Calculated properties

Compound & Symmetry & Theory & Result \\
\hline
Cu6Zn5Ge & P2/m & DFT (r2SCAN) & Cu 3d projected DOS at the Fermi level (states/eV per Cu atom) 0.074; Zn 3d projected DOS at the Fermi level (states/eV per Zn atom) 0.007; Ge 4s projected DOS at the Fermi level (states/eV per Ge atom) 0.075; Ge 4p projected DOS at the Fermi level (states/eV per Ge atom) 0.33 \\
La5Sn4 & Pnma & DFT (r2SCAN) & La 5d projected DOS at the Fermi level (states/eV per La atom) 0.44; La 4f projected DOS at the Fermi level (states/eV per La atom) 0.029; Sn 5s projected DOS at the Fermi level (states/eV per Sn atom) 0.008; Sn 5p projected DOS at the Fermi level (states/eV per Sn atom) 0.10 \\
Sc6Ni2Si & Immm & DFT (r2SCAN) & Sc 3d projected DOS at the Fermi level (states/eV per Sc atom) 0.73; Ni 3d projected DOS at the Fermi level (states/eV per Ni atom) 0.27; Si 3p projected DOS at the Fermi level (states/eV per Si atom) 0.12 \\
Pd5Ag2 & R-3m & DFT (r2SCAN) & Pd 4d projected DOS at the Fermi level (states/eV per Pd atom) 1.13; Ag 4d projected DOS at the Fermi level (states/eV per Ag atom) 0.13 \\
Ba2SrIr & Immm & r2SCAN+rVV10 & Ba 5d projected DOS at the Fermi level (states/eV per Ba atom) 0.67; Sr 4d projected DOS at the Fermi level (states/eV per Sr atom) 0.50; Ir 5d projected DOS at the Fermi level (states/eV per Ir atom) 0.12 \\
Ca2Ag3InGe4 & P-4m2 & DFT (r2SCAN) & Ca 3d projected DOS at the Fermi level (states/eV per Ca atom) 0.17; Ag 4d projected DOS at the Fermi level (states/eV per Ag atom) 0.072; In 5s projected DOS at the Fermi level (states/eV per In atom) 0.010; In 5p projected DOS at the Fermi level (states/eV per In atom) 0.050; Ge 4s projected DOS at the Fermi level (states/eV per Ge atom) 0.049; Ge 4p projected DOS at the Fermi level (states/eV per Ge atom) 0.38 \\
Sc6AlSi2 & Immm & DFT (r2SCAN) & Sc 3d projected DOS at the Fermi level (states/eV per Sc atom) 0.86; Al 3p projected DOS at the Fermi level (states/eV per Al atom) 0.12; Si 3p projected DOS at the Fermi level (states/eV per Si atom) 0.12 \\
Pd3RhTe6 & R3 & DFT (r2SCAN) & Pd 4d projected DOS at the Fermi level (states/eV per Pd atom) 0.38; Rh 4d projected DOS at the Fermi level (states/eV per Rh atom) 0.49; Te 5s projected DOS at the Fermi level (states/eV per Te atom) 0.046; Te 5p projected DOS at the Fermi level (states/eV per Te atom) 0.57 \\
Ru2SiB2 & I4/mmm & DFT (r2SCAN) & Ru 4d projected DOS at the Fermi level (states/eV per Ru atom) 0.19; Si 3p projected DOS at the Fermi level (states/eV per Si atom) 0.17; B 2p projected DOS at the Fermi level (states/eV per B atom) 0.12 \\
SrRhGe & P213 & DFT (r2SCAN) & Sr 4d projected DOS at the Fermi level (states/eV per Sr atom) 0.54; Rh 4d projected DOS at the Fermi level (states/eV per Rh atom) 0.77; Ge 4s projected DOS at the Fermi level (states/eV per Ge atom) 0.067; Ge 4p projected DOS at the Fermi level (states/eV per Ge atom) 0.79 \\
Hf2AsSe2 & R-3m & r2SCAN+rVV10 & Hf 5d projected DOS at the Fermi level (states/eV per Hf atom) 0.50; As 4s projected DOS at the Fermi level (states/eV per As atom) 0.009; As 4p projected DOS at the Fermi level (states/eV per As atom) 0.070; Se 4p projected DOS at the Fermi level (states/eV per Se atom) 0.13 \\
Fe3Ga & I4/mmm & DFT (r2SCAN) & Fe 3d projected DOS at the Fermi level (states/eV per Fe atom) 0.51; Ga 4s projected DOS at the Fermi level (states/eV per Ga atom) 0.050; Ga 4p projected DOS at the Fermi level (states/eV per Ga atom) 0.25 \\
SrRh2B2N & I4/mmm & DFT (r2SCAN) & Sr 4d projected DOS at the Fermi level (states/eV per Sr atom) 0.087; Rh 4d projected DOS at the Fermi level (states/eV per Rh atom) 0.42; B 2p projected DOS at the Fermi level (states/eV per B atom) 0.14; N 2p projected DOS at the Fermi level (states/eV per N atom) 0.075 \\
Ca7Mg & Fm-3m & DFT (r2SCAN) & Ca 3d projected DOS at the Fermi level (states/eV per Ca atom) 0.91 \\
SrMg3Ag & P21/m & DFT (r2SCAN) & Sr 4d projected DOS at the Fermi level (states/eV per Sr atom) 0.84; Ag 4d projected DOS at the Fermi level (states/eV per Ag atom) 0.027 \\
Li4Ca5Pt4 & I4/m & DFT (r2SCAN) & Ca 3d projected DOS at the Fermi level (states/eV per Ca atom) 0.32; Pt 5d projected DOS at the Fermi level (states/eV per Pt atom) 0.099 \\
Sc5Rh6In & Immm & DFT (r2SCAN) & Sc 3d projected DOS at the Fermi level (states/eV per Sc atom) 0.19; Rh 4d projected DOS at the Fermi level (states/eV per Rh atom) 0.14; In 5s projected DOS at the Fermi level (states/eV per In atom) 0.021; In 5p projected DOS at the Fermi level (states/eV per In atom) 0.27 \\
VGa12Al6 & R-3 & DFT (r2SCAN) & V 3d projected DOS at the Fermi level (states/eV per V atom) 0.97; Ga 4s projected DOS at the Fermi level (states/eV per Ga atom) 0.083; Ga 4p projected DOS at the Fermi level (states/eV per Ga atom) 0.26; Al 3p projected DOS at the Fermi level (states/eV per Al atom) 0.19 \\
Ta2NiP & Amm2 & DFT (r2SCAN) & Ta 5d projected DOS at the Fermi level (states/eV per Ta atom) 0.51; Ni 3d projected DOS at the Fermi level (states/eV per Ni atom) 0.37; P 3p projected DOS at the Fermi level (states/eV per P atom) 0.058 \\
VMn2Zn & P4/mmm & DFT (r2SCAN) & V 3d projected DOS at the Fermi level (states/eV per V atom) 0.16; Mn 3d projected DOS at the Fermi level (states/eV per Mn atom) 0.17; Zn 3d projected DOS at the Fermi level (states/eV per Zn atom) 0.002 \\
VCo4Pt & P6/mmm & DFT (r2SCAN) & V 3d projected DOS at the Fermi level (states/eV per V atom) 0.63; Co 3d projected DOS at the Fermi level (states/eV per Co atom) 0.79; Pt 5d projected DOS at the Fermi level (states/eV per Pt atom) 0.27 \\
Cu3Au-type TiPt3 & - & DFT (r2SCAN) & Ti 3d projected DOS at the Fermi level (states/eV per Ti atom) 0.48; Pt 5d projected DOS at the Fermi level (states/eV per Pt atom) 0.15 \\
CaPt5P2 & Immm & DFT (r2SCAN) & Ca 3d projected DOS at the Fermi level (states/eV per Ca atom) 0.20; Pt 5d projected DOS at the Fermi level (states/eV per Pt atom) 0.55; P 3p projected DOS at the Fermi level (states/eV per P atom) 0.45 \\
Pt6Ge2Si & P-62m & DFT (r2SCAN) & Pt 5d projected DOS at the Fermi level (states/eV per Pt atom) 0.15; Ge 4s projected DOS at the Fermi level (states/eV per Ge atom) 0.055; Ge 4p projected DOS at the Fermi level (states/eV per Ge atom) 0.20; Si 3p projected DOS at the Fermi level (states/eV per Si atom) 0.20 \\
Au6ZnGa2 & C2/m & DFT (r2SCAN) & Au 5d projected DOS at the Fermi level (states/eV per Au atom) 0.083; Zn 3d projected DOS at the Fermi level (states/eV per Zn atom) 0.007; Ga 4s projected DOS at the Fermi level (states/eV per Ga atom) 0.13; Ga 4p projected DOS at the Fermi level (states/eV per Ga atom) 0.33 \\
Gd6BiO12 & R-3 & DFT (r2SCAN) & Gd 5d projected DOS at the Fermi level (states/eV per Gd atom) 0.031; Gd 4f projected DOS at the Fermi level (states/eV per Gd atom) 0.14; Bi 6s projected DOS at the Fermi level (states/eV per Bi atom) 0.001; Bi 6p projected DOS at the Fermi level (states/eV per Bi atom) 0.005; O 2p projected DOS at the Fermi level (states/eV per O atom) 0.46 \\
ordered Ba0.5Ca0.5ZnGa & P-3m1 & DFT (r2SCAN) & Ba 5d projected DOS at the Fermi level (states/eV per Ba atom) 0.64; Ca 3d projected DOS at the Fermi level (states/eV per Ca atom) 0.28; Zn 3d projected DOS at the Fermi level (states/eV per Zn atom) 0.009; Ga 4s projected DOS at the Fermi level (states/eV per Ga atom) 0.017; Ga 4p projected DOS at the Fermi level (states/eV per Ga atom) 0.50 \\
La5Co2Cu & I4/mcm & DFT (r2SCAN) & La 5d projected DOS at the Fermi level (states/eV per La atom) 0.96; La 4f projected DOS at the Fermi level (states/eV per La atom) 0.10; Co 3d projected DOS at the Fermi level (states/eV per Co atom) 0.52; Cu 3d projected DOS at the Fermi level (states/eV per Cu atom) 0.074 \\
LaIn2 & P6/mmm & DFT (r2SCAN) & La 5d projected DOS at the Fermi level (states/eV per La atom) 0.83; La 4f projected DOS at the Fermi level (states/eV per La atom) 0.11; In 5s projected DOS at the Fermi level (states/eV per In atom) 0.054; In 5p projected DOS at the Fermi level (states/eV per In atom) 0.26 \\
Sc4Ir3Pt & P4/mmm & DFT (r2SCAN) & Sc 3d projected DOS at the Fermi level (states/eV per Sc atom) 0.21; Ir 5d projected DOS at the Fermi level (states/eV per Ir atom) 0.21; Pt 5d projected DOS at the Fermi level (states/eV per Pt atom) 0.25 \\
SrAu2Sb2 & P4/nmm & r2SCAN+rVV10 & Sr 4d projected DOS at the Fermi level (states/eV per Sr atom) 0.20; Au 5d projected DOS at the Fermi level (states/eV per Au atom) 0.12; Sb 5s projected DOS at the Fermi level (states/eV per Sb atom) 0.036; Sb 5p projected DOS at the Fermi level (states/eV per Sb atom) 0.47 \\
La8FeAg2 & C2/m & DFT (r2SCAN) & La 5d projected DOS at the Fermi level (states/eV per La atom) 0.91; La 4f projected DOS at the Fermi level (states/eV per La atom) 0.11; Fe 3d projected DOS at the Fermi level (states/eV per Fe atom) 0.60; Ag 4d projected DOS at the Fermi level (states/eV per Ag atom) 0.051 \\